crystal; symmetry; case; method; calculated bandgap [eV]
tetragonal NiTa2O6 (nickel tantalate); P4_2/mnm; (100) face, thickness t = 4.7 Å; HSE06; 4.26